DFT results

Compound, Symmetry, Theory, net magnetization [μB/atom]
rhenium(IV) fluoride, "I4/m, #87", r²SCAN, 0.00
Ag₂PbWO₆, "R3, #146", r²SCAN, 0.00
TlBaBr₃, "Pnma, #62", r²SCAN+rVV10, 0.00
NbOs₂B₆, "Cmcm, #63", r²SCAN, 0.00